Calculated properties

r2SCAN run on NiFeP₆ (Pna2₁, #33) finished: shear modulus = 117 GPa, Young's modulus = 276 GPa
r2SCAN run on Ga₉Tl₃O₂S₁₃ (P-6, #174) finished: shear modulus = 18 GPa, Young's modulus = 46 GPa
r2SCAN run on Co₄MnGe₆ (I-42m, #121) finished: shear modulus = 72 GPa, Young's modulus = 187 GPa
r2SCAN run on Mo₂Zr₂C₃ (C2/m, #12) finished: shear modulus = 115 GPa, Young's modulus = 294 GPa